hydroxylated α-cristobalite SiO2(101) (single silanols, 4.9 OH/nm²), band of the C-C stretch of CH3 bonded to C (mixed with the C-C stretch of CH2 bonded to C and Si; one mode per cell) at the reacting site after the step O-H* + Si(nPr)Cl3 → O-Si(nPr)Cl2* + HCl, slab model with a cell area of 1.6 nm²
functional: r²SCAN+rVV10
remark: not checked against measurements; the product may have lower forms
infrared intensity per cell for polarization perpendicular to the surface: 0.1 km/mol